Computed values

crystal  symmetry  case  theory  e²qQ/h for ⁶⁹Ga [MHz]  net spin within the atom's Voronoi cell [electrons]
β-Ga2O3  C2/m  Ca on Ga's site next to N on O's site, charge +3, spin 1/2, on the O site with 3 Ga at a mean 1.91 Å and the Ga site with 6 O at a mean 2.00 Å, about C1 symmetry, nucleus: Ga with 5 O at 1.84 to 2.15 Å, 2.72 Å from the atom with the most spin  PBEsol on HSE06 geometries  35.2  0.007
α-aluminum(III) oxide  R$\bar{3}$c, #167  complex formed by C substituting for O and Ga substituting for Al, charge -1, spin 1/2, about C1 symmetry, nucleus: Ga with 1 C at 1.86 Å and 5 O at 1.92 to 2.20 Å, part of the defect, 1.86 Å from the atom with the most spin  r²SCAN on HSE06 geometries  -57.4  0.013